HSE06 run on wurtzite AlN (space group P63mc), complex of Al-site Ca and Al-site Ca (CaAl–CaAl), charge +1, spin 3/2, about C1 symmetry, nucleus: Al with 4 N at 1.85 to 1.90 Å, 3.54 Å from the atom with the most spin (remark: the ground state is unsure; the isotropic part lacks core polarization) finished: principal ²⁷Al hyperfine coupling of smallest magnitude = -9.36 MHz, ²⁷Al principal hyperfine constant Aii (middle in magnitude) = -10.0 MHz, largest-magnitude principal value of the ²⁷Al hyperfine tensor = -10.3 MHz
HSE06 run on theta-Al2O3, complex of an O monovacancy and an O monovacancy (VO–VO), charge -1, spin 1/2, on the O site with 3 Al at a mean 1.83 Å and the O site with 3 Al at a mean 1.79 Å, about C1 symmetry, nucleus: Al with 4 O at 1.89 to 2.07 Å, with the most spin (remark: the isotropic part lacks core polarization) finished: principal ²⁷Al hyperfine coupling of smallest magnitude = 744 MHz, ²⁷Al principal hyperfine constant Aii (middle in magnitude) = 748 MHz, largest-magnitude principal value of the ²⁷Al hyperfine tensor = 801 MHz